Q: What does DFT-r2SCAN give for monoclinic S2Sb2Sn2Te3 in Cm (ε_biax = -1.5% in the (100) plane) (remark: doubtful: the cell's symmetry or starting geometry may have kept it from a lower structure)?
A: The total energy per atom referenced to zero strain is 3.856 meV atom⁻¹ and the average in-plane stress (tensile positive) is -0.888 GPa.

Q: What does MEAM (force field) give for triclinic Cu13Pd2 in P-1 (ε_biax = +1.5% in the (001) plane)?
A: The total energy per atom referenced to zero strain is 2.716 meV atom⁻¹ and the average in-plane stress (tensile positive) is 2.382 GPa.

Task: estimate the GFN1-xTB (tight binding) result for orthorhombic Pb4SSe2Te in F222 (ε_biax = -1.5% in the (110) plane).
Answer: total energy per atom referenced to zero strain 6.954 meV atom⁻¹ and average in-plane stress (tensile positive) -2.823 GPa

Task: estimate the MACE-MPA-0 (machine-learned potential) result for monoclinic CaGe4O9 in C2 (ε_biax = +1% in the (010) plane).
Answer: total energy per atom referenced to zero strain 1.634 meV atom⁻¹ and average in-plane stress (tensile positive) 2.061 GPa

Q: What does rVV10 give for monoclinic C10H8N6 in P21/c (+1.12% [100]/[010] shear strain)?
A: The total energy per atom referenced to zero strain is 0.030 meV atom⁻¹ and the τ is 0.090 GPa.

Q: What does PET-MAD-S 1.6 (machine-learned potential) give for cubic Ba4Pt in Pm-3m (ε_biax = +1.5% in the (001) plane)?
A: The total energy per atom referenced to zero strain is 2.460 meV atom⁻¹ and the average in-plane stress (tensile positive) is 0.515 GPa.

Q: What does DFT-PBEsol give for Rh2O3(II)-type Fe2O3 (under biaxial strain of -2.25% in the (100) plane, other dimensions fixed) (remark: doubtful)?
A: The total energy per atom referenced to zero strain is 20.46 meV atom⁻¹ and the average in-plane stress (tensile positive) is -18.31 GPa.

Q: What does CHGNet 0.3.0 (machine-learned potential) give for tetragonal CuFSeSr in P4/nmm (ε_biax = +1.5% in the (001) plane)?
A: The total energy per atom referenced to zero strain is 1.667 meV atom⁻¹ and the average in-plane stress (tensile positive) is 0.921 GPa.

Task: estimate the MACE-MPA-0 (machine-learned potential) result for tetragonal F6MgMnRb2 in P4/mmm (ε_biax = +1.5% in the (001) plane) (remark: not the ground state).
Answer: total energy per atom referenced to zero strain 2.362 meV atom⁻¹ and average in-plane stress (tensile positive) 1.611 GPa

Q: What does MEAM (force field) give for monoclinic Cu6Ni in C2/m (-1.5% strain applied along the [010] axis)?
A: The total energy per atom referenced to zero strain is 1.403 meV atom⁻¹ and the σ (uniaxial, tension positive) is -2.662 GPa.

Task: estimate the PET-OMAD-S (machine-learned potential) result for orthorhombic As2NiPdY2 in Pmc21 (+1.6% strain applied along the [010] axis).
Answer: total energy per atom referenced to zero strain 2.115 meV atom⁻¹ and σ (uniaxial, tension positive) 2.229 GPa

Q: What does PET-OMAD-S (machine-learned potential) give for trigonal Au2Ca3Mg2P4 in P-3m1 (+1.2% [0001]/[1-100] shear strain)?
A: The total energy per atom referenced to zero strain is 0.344 meV atom⁻¹ and the τ is 0.445 GPa.

Task: estimate the PET-OMat-S (machine-learned potential) result for hexagonal B2Co3Sm in P6/mmm (-2.4% strain applied along the [0001] axis).
Answer: total energy per atom referenced to zero strain 2.610 meV atom⁻¹ and σ (uniaxial, tension positive) -3.182 GPa

Task: estimate the EAM (force field) result for cubic Fe4MgTi in F-43m (uniaxial strain ∥ [111]: +1%, transverse dimensions constant).
Answer: total energy per atom referenced to zero strain 1.142 meV atom⁻¹ and σ (uniaxial, tension positive) 2.568 GPa

Task: estimate the PET-OMat-S+D3(BJ) (machine-learned potential) result for 87R-SiC in R3m (+2.4% biaxial strain in the (11-20) plane, other dimensions held).
Answer: total energy per atom referenced to zero strain 20.30 meV atom⁻¹ and average in-plane stress (tensile positive) 12.54 GPa

Task: estimate the rigid-ion Morse (force field) result for orthorhombic MgO6Zn5 in C222 (ε_biax = +0.8% in the (010) plane).
Answer: total energy per atom referenced to zero strain 0.358 meV atom⁻¹ and average in-plane stress (tensile positive) 0.578 GPa

Task: estimate the DFT-r2SCAN result for chalcopyrite CuGaS2 (under biaxial strain of -3.6% in the (110) plane, other dimensions fixed).
Answer: total energy per atom referenced to zero strain 34.04 meV atom⁻¹ and average in-plane stress (tensile positive) -8.620 GPa

Q: What does MACE-MPA-0 (machine-learned potential) give for orthorhombic TeZr2 in Cmcm (under biaxial strain of +3% in the (010) plane, other dimensions fixed)?
A: The total energy per atom referenced to zero strain is 25.91 meV atom⁻¹ and the average in-plane stress (tensile positive) is 5.765 GPa.

Q: What does rev-vdW-DF2 give for monoclinic ITe2 in C2/m (+6.75% [001]/[010] shear strain)?
A: The total energy per atom referenced to zero strain is 7.221 meV atom⁻¹ and the τ is 0.888 GPa.

Task: estimate the PET-MAD-S 1.6 (machine-learned potential) result for Sc5GaN6 in C2/m (+3% biaxial strain in the (001) plane).
Answer: total energy per atom referenced to zero strain 27.44 meV atom⁻¹ and average in-plane stress (tensile positive) 12.66 GPa

Task: estimate the PET-OMat-S (machine-learned potential) result for rhombohedral CuLaPdZn in R3m (ε_biax = -1% in the (0001) plane).
Answer: total energy per atom referenced to zero strain 1.683 meV atom⁻¹ and average in-plane stress (tensile positive) -1.366 GPa

Q: What does Stillinger-Weber (force field) give for zinc-blende CdS (uniaxial strain ∥ [110]: +3%, transverse dimensions constant)?
A: The total energy per atom referenced to zero strain is 7.980 meV atom⁻¹ and the σ (uniaxial, tension positive) is 3.360 GPa.

Q: What does DFT (LDA) give for orthorhombic Al2Ga3InN6 in C222 (ε_biax = -1% in the (001) plane)?
A: The total energy per atom referenced to zero strain is 1.840 meV atom⁻¹ and the average in-plane stress (tensile positive) is -2.606 GPa.

Task: estimate the SevenNet-0 (machine-learned potential) result for Ge6Si5C3 in Cm (-2% uniaxial strain along [001]) (remark: doubtful: it relaxed to a cell whose proportions differ from the given one's by over 8%).
Answer: total energy per atom referenced to zero strain 1.615 meV atom⁻¹ and σ (uniaxial, tension positive) -1.550 GPa

Q: What does rVV10 give for triclinic C18H4Cl4As4S4 in P-1 (-3% strain applied along the [001] axis)?
A: The total energy per atom referenced to zero strain is 1.181 meV atom⁻¹ and the σ (uniaxial, tension positive) is -0.727 GPa.

Task: estimate the PET-OMat-S+D3(BJ) (machine-learned potential) result for monoclinic C4H10N2S4 in P21/c (+4.5% [010]/[001] shear strain).
Answer: total energy per atom referenced to zero strain 1.609 meV atom⁻¹ and τ 0.891 GPa

Task: estimate the SevenNet-l3i5 (machine-learned potential) result for D0a Ni3Ta (-2% strain applied along the [100] axis).
Answer: total energy per atom referenced to zero strain 3.031 meV atom⁻¹ and σ (uniaxial, tension positive) -3.905 GPa

Q: What does PET-OMAD-S (machine-learned potential) give for trigonal As2CaCu2Sr in P-3m1 (uniaxial strain ∥ [0001]: +1.5%, transverse dimensions constant)?
A: The total energy per atom referenced to zero strain is 1.150 meV atom⁻¹ and the σ (uniaxial, tension positive) is 1.185 GPa.

Q: What does PET-OMAD-S (machine-learned potential) give for orthorhombic Hg5STe4 in Imm2 (under biaxial strain of +3% in the (010) plane, other dimensions fixed)?
A: The total energy per atom referenced to zero strain is 16.07 meV atom⁻¹ and the average in-plane stress (tensile positive) is 2.455 GPa.

Q: What does PET-OMat-S (machine-learned potential) give for monoclinic RuTa2 in C2/m (+1.2% strain applied along the [100] axis)?
A: The total energy per atom referenced to zero strain is 1.424 meV atom⁻¹ and the σ (uniaxial, tension positive) is 2.241 GPa.

Task: estimate the MACE-MPA-0 (machine-learned potential) result for NbVF6 in I4/mmm (+2% biaxial strain in the (110) plane, other dimensions held).
Answer: total energy per atom referenced to zero strain 8.797 meV atom⁻¹ and average in-plane stress (tensile positive) 3.818 GPa

Task: estimate the DFT-PBEsol result for α-Bi2O3 in P21/c (ε_biax = +1.5% in the (001) plane).
Answer: total energy per atom referenced to zero strain 2.618 meV atom⁻¹ and average in-plane stress (tensile positive) 1.772 GPa